DFT results

| crystal | case | method | remark | result |
|---|---|---|---|---|
| a-InGaZnO4 (cooling rate 270 K/ps) | O atom (bonded to 1 In and 3 Zn at 1.93 to 2.16 Å), no defects, quench #1 | HSE06 on r2SCAN geometries | such values missed their lab check; a learned potential made the glass | ¹⁷O QCC (C_Q) -1.14 MHz |
| amorphous In-Ga-Zn oxide (In:Ga:Zn = 1:3:6) | O atom (bonded to 1 In, 1 Ga and 1 Zn; 2.96 Å from the defect) at interstitial H (charge -1; as a hydroxyl; nearest metals Ga at 2.3 Å, Zn at 2.4 Å, Zn at 2.5 Å, Zn at 2.6 Å and Zn at 2.6 Å) | DFT (r2SCAN) | such values missed their lab check; a learned potential made the glass; metals trap two of the electrons, and in HSE06 such forms are almost never as stable as charge +1; includes a lasting rearrangement of the glass | ¹⁷O QCC (C_Q) 6.69 MHz; electric-field-gradient (EFG) asymmetry η 0.27 |